Calculated properties

Within DFT-r2SCAN, MgSiO3 (magnesium metasilicate) (Cm, #8) is found to have a mean electron mass of 0.45 m_e.
the gallium aluminum nitride Ga2AlN3 (Imm2, #44) (+2% uniaxial strain along [010], other dimensions held) was studied in DFT-PBEsol, where its mean electron mass equals 0.20 m_e.
Within DFT-PBEsol, HfGe2Si3N8 (Pm) is found to have a mean electron mass of 0.41 m_e.
Within optB86b-vdW, Cs4PCl (P-6m2, #187) is found to have a mean electron mass of 0.27 m_e.
the scandium copper indium oxide ScCu2InO4 (P-3m1, #164) (+2% uniaxial strain along [1-100], other dimensions held) was studied in DFT-PBE, where its mean electron mass equals 0.48 m_e.
Within DFT (LDA), the yttrium tantalum niobium oxide Y2TaNbO8 (P2, #3) (at 12 GPa) (remark: doubtful: the k-points may have missed a band edge, or a crossing of bands) is found to have a mean electron mass of 2.90 m_e.
the thallium strontium lead iodide Tl2SrPbI6 (C2/m, #12) (-4.5% biaxial strain in the (001) plane) was studied in DFT-PBEsol, where its mean electron mass equals 0.30 m_e.
Within DFT-PBE, a sheet of InSe (-1.5% biaxial strain in its plane) is found to have a mean electron mass of 0.19 m_e.
K2SeBr6 (potassium hexabromoselenate) (Fm-3m, #225) (+2% uniaxial strain along [110]) was studied in DFT (LDA) (remark: doubtful), where its mean electron mass equals 0.26 m_e.
Within DFT-r2SCAN, the tungsten molybdenum selenide WMoSe4 (P-6m2, #187) (+1.5% biaxial strain in the (0001) plane) (remark: doubtful) is found to have a mean electron mass of 0.55 m_e.
H2TeO4 (metatelluric acid) (P2_12_12_1, #19) (on the lattice of H2SeO4) was studied in DFT (LDA), where its mean electron mass equals 0.58 m_e.
Within GLLB-SC, GeSSe (Pc, #7) is found to have a mean electron mass of 0.70 m_e.
Within DFT-PBE, Al5Ga2BN8 (P3m1, #156) is found to have a mean electron mass of 0.31 m_e.
the gallium aluminum arsenide Ga2AlAs3 (P3m1, #156) (-2.25% biaxial strain in the (0001) plane, other dimensions held) was studied in RPBE+D3(BJ), where its mean electron mass equals 0.07 m_e.
Within DFT-PBE, the scandium aluminum nitride Sc3AlN4 (Pm, #6) (+3% uniaxial strain along [100]) is found to have a mean electron mass of 0.77 m_e.
the niobium vanadium oxide NbVO5 (Cm, #8) (+0.8% biaxial strain in the (001) plane) was studied in DFT-PBEsol, where its mean electron mass equals 1.14 m_e.
PbGe3Si2N8 (Pm, #6) (-3.6% uniaxial strain along [010]) was studied in PBE+D3, where its mean electron mass equals 0.35 m_e.
the tungsten molybdenum oxide W2MoO9 (Cmmm, #65) (+1.12% shear strain between [001] and [100]) was studied in DFT-PBEsol (remark: doubtful: the gap is so narrow that the bands may be inverted), where its mean electron mass equals 0.22 m_e.
Within DFT-PBEsol, magnesium aluminate spinel (Fd-3m, #227) is found to have a mean electron mass of 0.37 m_e.
Within rVV10, SnGe3TeSe3 (Pm, #6) is found to have a mean electron mass of 0.38 m_e.
AlB7N8 (Cm, #8) (at 4 GPa) was studied in vdW-DF-C09, where its mean electron mass equals 1.65 m_e.
the scandium gallium aluminum oxide ScGa2AlO6 (R3, #146) (-2.4% uniaxial strain along [0001]) was studied in GLLB-SC, where its mean electron mass equals 0.42 m_e.
Within DFT-PBE, Li2MgSiS4 (Pmn2_1, #31) (remark: doubtful) is found to have a mean electron mass of 0.36 m_e.
PbTeO3 (lead tellurite) (P2_1/m, #11) was studied in DFT-r2SCAN, where its mean electron mass equals 1.91 m_e.
A free-standing 2D crystal of WSSe was studied in DFT-r2SCAN, where its mean electron mass equals 0.33 m_e.
the indium gallium sulfide InGa3S4 (P3m1, #156) was studied in PBE+D3(BJ), where its mean electron mass equals 0.18 m_e.
In experiments on CdS (P63mc), the electron mass is 0.2 m_e (at Γ). cubic cadmium sulfide (F-43m, #216) was studied in GLLB-SC, where its mean electron mass equals 0.17 m_e.
the cesium lithium manganese oxide CsLiMn3O6 (C2, #5) was studied in DFT-PBEsol (remark: doubtful), where its mean electron mass equals 2.68 m_e.
Within DFT-PBEsol, Sc5In2GaN8 (Cm) (+1.5% uniaxial strain along [100]) is found to have a mean electron mass of 0.42 m_e.
Within r2SCAN+D3(BJ), double perovskite TiCa2SiO6 (+1.5% biaxial strain in the (001) plane) is found to have a mean electron mass of 1.13 m_e.
When AlAs (F-43m) is measured, the electron mass is 0.35 m_e (zincblende, X minimum). cubic aluminum arsenide was studied in DFT-PBEsol, where its mean electron mass equals 0.31 m_e.
TiSn3S4Se4 (P-3m1, #164) was studied in r2SCAN+D3(BJ), where its mean electron mass equals 0.55 m_e.